Zr3Ni4Ge4 in Immm by r2SCAN meta-GGA => energy of the highest-frequency phonon mode 36 meV
La3RhIn3Sn2 in P-62m by PBEsol with spin–orbit coupling => energy of the highest-frequency phonon mode 21 meV
titanium monosilicide in Cmcm, No. 63 by r2SCAN meta-GGA => energy of the highest-frequency phonon mode 59 meV
LaRuSi2 in P21/m, No. 11 by r2SCAN meta-GGA => energy of the highest-frequency phonon mode 54 meV
IrAl3 in P63/mmc, No. 194 by r2SCAN meta-GGA => energy of the highest-frequency phonon mode 57 meV
MgCuSn in F-43m, No. 216 by PBEsol with spin–orbit coupling => energy of the highest-frequency phonon mode 31 meV
ordered NiGe0.5Si0.5 in Pmc21, No. 26 by r2SCAN meta-GGA => energy of the highest-frequency phonon mode 47 meV
ordered ZnTe0.25Se0.75 in P-43m, No. 215, holes in the valence band by PBEsol on HSE06 bands with spin–orbit coupling => energy of the highest-frequency phonon mode 30 meV